Calculated properties

RbTlO [P4/nmm] by HSE06@PBE -> calculated VBM–CBM gap 1.15 eV
InGaS2 [P63mc], sheet, 2 layers by r2SCAN+D3(BJ) -> calculated VBM–CBM gap 1.85 eV
hexagonal CdCaGeP2 [P6_3mc, #186] by PBE (remark: doubtful: so small a gap may close between the k-points) -> calculated VBM–CBM gap 0.03 eV
monoclinic AlGaInN3 [P2_1, #4] by r2SCAN -> calculated VBM–CBM gap 2.33 eV